Simulation summary

trigonal Ta2VO6 (No. 162), neutral vanadium interstitial, simulation box of 27 atoms / r²SCAN+rVV10 / total spin magnetic moment of the cell: 10 μB / max. atomic spin moment ms: 2.433 μB
hexagonal PbZnSe2 (No. 186), Ga-for-Pb substitution, 1 in every 8 substituted / DFT (LDA) / total spin magnetic moment of the cell: 1 μB / max. atomic spin moment ms: 0.404 μB
monoclinic Al5P4As (No. 8), neutral missing Al atom (site 1 of 5), simulation box of 50 atoms / DFT (PBEsol) (remark: doubtful: the moment doesn't fit the electron count, so bands are partly filled on this k-mesh) / total spin magnetic moment of the cell: 0.507 μB / max. atomic spin moment ms: 0.127 μB
RhTe6Cl3 (R-3c), S substituting for Cl, 1 in 12 / DD-RSH-CAM (remark: doubtful) / total spin magnetic moment of the cell: 1 μB
In7P6As (R3m), Pb substituting for In (site 2 of 7), 1 in 21 / r²SCAN+rVV10 (remark: doubtful) / total spin magnetic moment of the cell: 0.111 μB / max. atomic spin moment ms: 0.018 μB
monoclinic NiBiF5 (No. 15), Si-for-Bi substitution, 1 in every 4 substituted / DFT (r2SCAN) (remark: not the ground state) / total spin magnetic moment of the cell: 7 μB / max. atomic spin moment ms: 1.698 μB
Cs2NaAsBr6 (Fm-3m), neutral Br vacancy, 30-atom cell / SOGGA11 / total spin magnetic moment of the cell: 1 μB / max. atomic spin moment ms: 0.324 μB
orthorhombic In3Ga2N5 (No. 44), neutral missing In atom (site 2 of 2), simulation box of 30 atoms / AM05 / total spin magnetic moment of the cell: 3 μB / max. atomic spin moment ms: 0.525 μB
monoclinic LaTaO4 (No. 14), Sc-for-Ta substitution, 1 in every 4 substituted / DFT (PBEsol) / total spin magnetic moment of the cell: 2 μB / max. atomic spin moment ms: 0.449 μB
MnFeAl2 (Fm-3m), neutral Fe-on-Al antisite, 32-atom cell / hybrid DFT (HSE06) (remark: doubtful) / total spin magnetic moment of the cell: 50.12 μB
CoAl3 (P-3m1), neutral Al vacancy (12-fold site), 36-atom cell / DFT (r2SCAN) (remark: doubtful) / total spin magnetic moment of the cell: 8.15 μB
Hf3TiS2Se6 (P3m1), neutral Hf vacancy (site 1 of 3), 48-atom cell / rVV10 (remark: doubtful) / total spin magnetic moment of the cell: 0.169 μB / max. atomic spin moment ms: 0.023 μB
trigonal Ba3Ti2MnO9 (No. 164), neutral missing O atom (next to 2 Ti), simulation box of 45 atoms / DFT (r2SCAN) / total spin magnetic moment of the cell: 11 μB / max. atomic spin moment ms: 3.426 μB
trigonal La3Y2LuO9 (No. 156), N-for-O substitution (next to 2 La, 1 Lu and 1 Y), dopant: N, 11.1% / DFT (r2SCAN) / total spin magnetic moment of the cell: 1 μB / max. atomic spin moment ms: 0.755 μB
orthorhombic Mg3Zn4O7 (No. 44), N-for-O substitution (site 4 of 4), 1 in every 14 substituted / MS1 / total spin magnetic moment of the cell: 1 μB / max. atomic spin moment ms: 0.527 μB
triclinic TiGa6AlAs8 (No. 1), middle one of the dopant pairs / DFT (r2SCAN) / total spin magnetic moment of the cell: 2 μB / max. atomic spin moment ms: 0.859 μB